Computed values

With rev-vdW-DF2, we obtain for Br2Cl2GaK (space group C2/m) a K-site bond length averaged over the 10 nearest neighbours of 3.456 Å.